When the (010) surface of Cu2InAlSeS3 in P1 is calculated with r²SCAN+rVV10, the surface energy γ is 0.63 J/m2.
When a (211)-oriented surface of In₃GeO₆ in Ia3̄ is calculated with r²SCAN+rVV10 (remark: perhaps lowered by a distortion), the surface energy γ is 0.74 J/m2.
When a (110)-oriented surface of Bi₂Nb₃Te₅ in I4̄3m is calculated with r²SCAN+rVV10 (remark: may be polar), the surface energy γ is 0.98 J/m2.
When a (415̄0)-oriented surface of PbGeF₆ in R3̄ is calculated with r²SCAN, the surface energy γ is 0.30 J/m2.